DFT results

When Rh4ZnIn3 (space group P4/mmm) is calculated with r²SCAN (remark: metallic, and in good metals electrons carry most of the heat), the Pugh's ratio B/G is 2.27, the longitudinal sound velocity v_L is 5.09 km/s, the S-wave velocity V_S is 2.68 km/s, the Debye sound velocity v_D is 3.00 km/s, the Debye temp. is 357 K and the minimum lattice contribution to the thermal conductivity is 0.93 W/(m·K).
We ran r²SCAN on Mg2TiAu3 (space group P4/mmm) (remark: metallic, and in good metals electrons carry most of the heat) and found that its Pugh's ratio B/G is 2.66, its longitudinal sound velocity v_L is 3.82 km/s, its S-wave velocity V_S is 1.91 km/s, its Debye sound velocity v_D is 2.14 km/s, its Debye temp. is 247 K and its minimum lattice contribution to the thermal conductivity is 0.63 W/(m·K).
We ran r²SCAN on TiMn2GaC2 (space group P6_3/mmc) (remark: metallic, and in good metals electrons carry most of the heat) and found that its Pugh's ratio B/G is 1.43, its longitudinal sound velocity v_L is 7.12 km/s, its S-wave velocity V_S is 4.28 km/s, its Debye sound velocity v_D is 4.74 km/s, its Debye temp. is 634 K and its minimum lattice contribution to the thermal conductivity is 1.8 W/(m·K).
When Pd4Au4Bi (space group I4/mmm) is calculated with r²SCAN (remark: metallic, and in good metals electrons carry most of the heat), the Pugh's ratio B/G is 5.33, the longitudinal sound velocity v_L is 3.49 km/s, the S-wave velocity V_S is 1.35 km/s, the Debye sound velocity v_D is 1.53 km/s, the Debye temp. is 177 K and the minimum lattice contribution to the thermal conductivity is 0.52 W/(m·K).
We ran r2SCAN+rVV10 on SrLaAgSe3 (space group P2_1/m) and found that its Pugh's ratio B/G is 1.98, its longitudinal sound velocity v_L is 3.23 km/s, its S-wave velocity V_S is 1.78 km/s, its Debye sound velocity v_D is 1.98 km/s, its Debye temp. is 195 K and its minimum lattice contribution to the thermal conductivity is 0.41 W/(m·K).
When NaCl-type calcium selenide is calculated with r2SCAN+rVV10, the Pugh's ratio B/G is 1.44, the longitudinal sound velocity v_L is 5.20 km/s, the S-wave velocity V_S is 3.12 km/s, the Debye sound velocity v_D is 3.45 km/s, the Debye temp. is 348 K and the minimum lattice contribution to the thermal conductivity is 0.73 W/(m·K).
When BaLaAgSe3 (space group Cmcm) is calculated with r2SCAN+rVV10, the Pugh's ratio B/G is 2.28, the longitudinal sound velocity v_L is 3.46 km/s, the S-wave velocity V_S is 1.82 km/s, the Debye sound velocity v_D is 2.04 km/s, the Debye temp. is 198 K and the minimum lattice contribution to the thermal conductivity is 0.42 W/(m·K).
When LiScS2 (space group R-3m) is calculated with r²SCAN, the Pugh's ratio B/G is 1.49, the longitudinal sound velocity v_L is 6.44 km/s, the S-wave velocity V_S is 3.83 km/s, the Debye sound velocity v_D is 4.24 km/s, the Debye temp. is 482 K and the minimum lattice contribution to the thermal conductivity is 1.1 W/(m·K).
We ran r²SCAN on MnNi6Ge (space group P4/mmm) (remark: metallic, and in good metals electrons carry most of the heat) and found that its Pugh's ratio B/G is 2.15, its longitudinal sound velocity v_L is 5.97 km/s, its S-wave velocity V_S is 3.20 km/s, its Debye sound velocity v_D is 3.57 km/s, its Debye temp. is 476 K and its minimum lattice contribution to the thermal conductivity is 1.4 W/(m·K).
We ran r²SCAN on ScPd9Bi2 (space group P4/mmm) (remark: metallic, and in good metals electrons carry most of the heat) and found that its Pugh's ratio B/G is 2.98, its longitudinal sound velocity v_L is 4.26 km/s, its S-wave velocity V_S is 2.05 km/s, its Debye sound velocity v_D is 2.30 km/s, its Debye temp. is 268 K and its minimum lattice contribution to the thermal conductivity is 0.71 W/(m·K).
When MoIrP (space group Pnma) is calculated with r²SCAN (remark: metallic, and in good metals electrons carry most of the heat), the Pugh's ratio B/G is 2.03, the longitudinal sound velocity v_L is 5.89 km/s, the S-wave velocity V_S is 3.21 km/s, the Debye sound velocity v_D is 3.58 km/s, the Debye temp. is 444 K and the minimum lattice contribution to the thermal conductivity is 1.2 W/(m·K).
We ran r²SCAN on Ti4Ta2C5 (space group C2/m) (remark: metallic, and in good metals electrons carry most of the heat) and found that its Pugh's ratio B/G is 1.35, its longitudinal sound velocity v_L is 7.52 km/s, its S-wave velocity V_S is 4.59 km/s, its Debye sound velocity v_D is 5.07 km/s, its Debye temp. is 669 K and its minimum lattice contribution to the thermal conductivity is 1.8 W/(m·K).
We ran r²SCAN on SrNiP (space group Cmce) (remark: metallic, and in good metals electrons carry most of the heat) and found that its Pugh's ratio B/G is 2.02, its longitudinal sound velocity v_L is 5.19 km/s, its S-wave velocity V_S is 2.84 km/s, its Debye sound velocity v_D is 3.16 km/s, its Debye temp. is 344 K and its minimum lattice contribution to the thermal conductivity is 0.81 W/(m·K).
When HfCuIn2 (space group P4/mmm) is calculated with r²SCAN (remark: metallic, and in good metals electrons carry most of the heat), the Pugh's ratio B/G is 1.86, the longitudinal sound velocity v_L is 4.20 km/s, the S-wave velocity V_S is 2.35 km/s, the Debye sound velocity v_D is 2.62 km/s, the Debye temp. is 292 K and the minimum lattice contribution to the thermal conductivity is 0.69 W/(m·K).
We ran r²SCAN on LaMgAg4Zn2 (space group R-3m) (remark: metallic, and in good metals electrons carry most of the heat) and found that its Pugh's ratio B/G is 3.58, its longitudinal sound velocity v_L is 3.60 km/s, its S-wave velocity V_S is 1.62 km/s, its Debye sound velocity v_D is 1.83 km/s, its Debye temp. is 201 K and its minimum lattice contribution to the thermal conductivity is 0.52 W/(m·K).
We ran r²SCAN on ZrRhPtIn (space group I-4m2) (remark: metallic, and in good metals electrons carry most of the heat) and found that its Pugh's ratio B/G is 2.78, its longitudinal sound velocity v_L is 4.72 km/s, its S-wave velocity V_S is 2.32 km/s, its Debye sound velocity v_D is 2.61 km/s, its Debye temp. is 301 K and its minimum lattice contribution to the thermal conductivity is 0.78 W/(m·K).